crystal	space group	system	theory	remark	net magnetic moment μ [μB per atom]
trigonal Fe-Ga-Al compound Fe₇GaAl₄	P3̄m1	(101̄0) surface plane, d_slab = 3.5 Å	HISS	-	1.59
CrMn2Ni	Fm-3m	(110) surface, 4.0 Å film	r²SCAN	-	3.33
W-Rh-Co compound WRh₂Co	-	(100) surface slab, approximately 8 Å in thickness, {0001}-oriented in the parent hexagonal frame, molybdenum in place of the outermost cobalt	GGA-PBEsol	-	0.07
monoclinic Cr-Pd-Au compound CrPd₂Au₆	C2/m	(010) surface plane, d_slab = 4.0 Å	WC	not the ground state	0.50
monoclinic sodium holmium chloride Na₃HoCl₆	P2₁/c	(010) surface plane, d_slab = 7.2 Å	GGA-PBEsol	-	0.40
tetragonal CuGdOSe	P4/nmm	(100) surface plane, d_slab = 3.9 Å	HSE	-	1.75
TiCoNi6	P4/mmm	-	DFT-LDA	-	0.41
HfTaMn2	Fm-3m	-	r²SCAN	-	0.14
rubidium cobalt oxide RbCo₃O₆	-	(010) surface slab, thickness ≈ 13 Å, indices referred to the ordered cell, Ir substituted for the outermost Co	DFT-LDA	-	0.18
tetragonal Pu-Ni-Sn compound Pu₂Ni₂Sn	P4/mbm	-	DFT-LDA	not the ground state	2.00
monoclinic TiEuO₃Cl	C2/m	-	HSE	-	1.00
tetragonal Al₈Cu₂Ni₂Pt₃Co	I4mm	-	r²SCAN	-	0.08